Formula; Symmetry; Case; Method; Remark; Result; measured
Ga2SiTe; I-42d; +2% uniaxial strain along [001]; r²SCAN; doubtful; "mean electronic relative permittivity 12.39; long-wavelength refractive index (mean over directions) 3.519"; -
hexagonal gallium mononitride; -; -; LDA; -; "mean electronic relative permittivity 5.806; long-wavelength refractive index (mean over directions) 2.410; birefringence (extraordinary less ordinary index) 0.039"; electronic permittivity 5.5, refractive index 2.5 (298 K)
Na2ThBr5Cl; Cm, No. 8; -; r2SCAN+D3(BJ)-ATM; -; "mean electronic relative permittivity 2.921; long-wavelength refractive index (mean over directions) 1.709"; -
ZnZrF6; R-3; -0.8% uniaxial strain along [0001]; PBEsol; -; "mean electronic relative permittivity 2.233; long-wavelength refractive index (mean over directions) 1.494; birefringence (extraordinary less ordinary index) -0.003"; -
K2ScSbTe4; P2/m, No. 10; -; r²SCAN; -; "mean electronic relative permittivity 9.264; long-wavelength refractive index (mean over directions) 3.044"; -
Ga2Al2As3Sb; C2; -; PBEsol; doubtful; "mean electronic relative permittivity 12.48; long-wavelength refractive index (mean over directions) 3.533"; -
MgZn5Te6; P3m1, No. 156; -; PBEsol; doubtful; "mean electronic relative permittivity 8.362; long-wavelength refractive index (mean over directions) 2.892"; -
SiGe5N8; Cc; -; r²SCAN; -; "mean electronic relative permittivity 4.642; long-wavelength refractive index (mean over directions) 2.155"; -
In2Te5; I4/m; -3% biaxial strain in the (001) plane; HLE16; -; "mean electronic relative permittivity 10.94; long-wavelength refractive index (mean over directions) 3.307"; -
Cu2InScSe3S; P1; -; r²SCAN; doubtful; "mean electronic relative permittivity 8.463; long-wavelength refractive index (mean over directions) 2.909"; -
Li2ThSnSe4; P2/m, No. 10; -1% (001) biaxial strain; r²SCAN; doubtful; "mean electronic relative permittivity 7.888; long-wavelength refractive index (mean over directions) 2.808"; -
Zn2Ga2O5; R3m, No. 160; -; PBEsol; doubtful; "mean electronic relative permittivity 4.600; long-wavelength refractive index (mean over directions) 2.145"; -